When SrTl₂O₂ in R-3m is calculated with rVV10 (remark: doubtful), the hole effective mass mh* harmonically averaged over directions is 0.484 m_e.
We ran r2SCAN+D4 on an ultrathin sheet of Te₂Se in R3m (2 ML) and found that its hole effective mass mh* harmonically averaged over directions is 0.745 m_e.
When Zr₂Pt₂GaBi in I-42d is calculated with PBEsol, the hole effective mass mh* harmonically averaged over directions is 0.506 m_e.
When TaNbSnO6 in Cm is calculated with r2SCAN (remark: doubtful), the hole effective mass mh* harmonically averaged over directions is 2.057 m_e.